Task: estimate the r²SCAN result for an isolated 1.19 nm thick (10-10) slab of Os (osmium) (P63/mmc) (atomic layers: 10, termination: Os (both surfaces), as-cut outer layer spacing: 0.79 Å) (remark: magnetic here, unlike the bulk, perhaps spuriously; functionals differ widely on its moments).
Answer: density of states at the Fermi level 0.799 states/(eV atom)

Q: What does RPBE on rescaled r2SCAN geometries give for an isolated 0.17 nm thick (010) slab of NiSi (nickel monosilicide) (Pnma) (1-atomic-layer slab) (remark: as cut, the layer is separate chains rather than a bonded sheet; partly reconstructed from the ideal cut)?
A: The density of states at the Fermi level is 0.627 states/(eV atom).

Q: What does LDA on PBEsol geometries give for P randomly substituted for Mo in Mo (molybdenum) (Im-3m) (N_defects/N_sites = 6.0/100)?
A: The density of states at the Fermi level is 0.61 states/(eV atom).

Task: estimate the LDA on PBEsol geometries result for randomly placed H atoms on N sites in ZrN (Fm-3m) (12.0 per 100 lattice sites, or 24% of the N sites).
Answer: density of states at the Fermi level 0.35 states/(eV atom)

Task: estimate the LDA on PBEsol geometries result for randomly placed Ni vacancies in Ni2Si (Pnma) (12.0 per 100 lattice sites, or 18% of the Ni sites).
Answer: density of states at the Fermi level 0.44 states/(eV atom)

Q: What does RPBE on rescaled r2SCAN geometries give for an isolated 1.1 nm thick (111) slab of Rh (rhodium) (Fm-3m) (number of atomic layers N = 5) (remark: functionals differ widely on its moments)?
A: The density of states at the Fermi level is 1.74 states/(eV atom).

Task: estimate the r²SCAN result for an isolated 0.43 nm thick (111) slab of RuAl (ruthenium aluminide) (Pm-3m) (5 atomic planes, top and bottom surfaces terminated by aluminum) (remark: magnetic here, unlike the bulk, perhaps spuriously; functionals differ widely on its moments).
Answer: density of states at the Fermi level 0.917 states/(eV atom)

Q: What does PBEsol on rescaled r2SCAN geometries give for an isolated 0.67 nm thick (110) slab of W (tungsten) (Im-3m) (3 atomic layers thick, top surface covered by an ordered oxygen overlayer at 7 atoms nm⁻²)?
A: The N(EF) per atom of the conductor is 0.791 states/(eV atom).

Task: estimate the GGA-PBEsol result for RhAl in the amorphous state (melt-quench model) (remark: a learned potential made the glass).
Answer: density of states at the Fermi level 0.45 states/(eV atom) and energy above the Pm-3m crystal 0.366 eV/atom

Q: What does GGA-PBEsol give for anti-site disordering in WSi2 (tungsten disilicide) (I4/mmm) (chemical long-range order 0.90 on a scale from 0 for random to 1 for ordered)?
A: The density of states at the Fermi level is 0.23 states/(eV atom) and the total energy per atom referenced to the perfect lattice is 0.151 eV atom⁻¹.

Q: What does r²SCAN give for an isolated 0.66 nm thick (100) slab of Nb (niobium) (Im-3m) (number of atomic layers N = 4) (remark: magnetic here, unlike the bulk, perhaps spuriously; functionals differ widely on its moments)?
A: The density of states at the Fermi level is 1.14 states/(eV atom).

Task: estimate the PBEsol on rescaled r2SCAN geometries result for a freestanding [100]-oriented nanowire, 0.85 nm in diameter, of CoSi2 (cobalt disilicide) (Fm-3m) (24 atoms per unit cell, composition Co8Si16) (remark: functionals differ widely on its moments).
Answer: density of states at the Fermi level 0.430 states/(eV atom)

Task: estimate the r²SCAN result for a free-standing 1.28 nm diameter [110] nanowire of TaAs (I41md) (36 atoms per repeat, as Ta18As18) (remark: partly reconstructed from the ideal cut).
Answer: density of states at the Fermi level 0.478 states/(eV atom)

Task: estimate the GGA-PBEsol result for anti-site disordering in TiSi2 (titanium disilicide) (Cmcm) (chemical long-range order 0.75 on a scale from 0 for random to 1 for ordered).
Answer: density of states at the Fermi level 0.42 states/(eV atom) and total energy per atom referenced to the perfect lattice 0.221 eV atom⁻¹

Q: What does GGA-PBEsol give for Al randomly substituted for Zr in Al3Zr (zirconium trialuminide) (Pm-3m) (c = 5.8/100 per lattice site, or 23% relative to Zr sites only)?
A: The density of states at the Fermi level is 0.37 states/(eV atom).

Task: estimate the LDA on PBEsol geometries result for randomly located titanium vacancy defects (V_Ti) in TiSi (titanium monosilicide) (Pnma) (c = 6.2/100 per lattice site, or 12% relative to Ti sites only).
Answer: density of states at the Fermi level 0.55 states/(eV atom)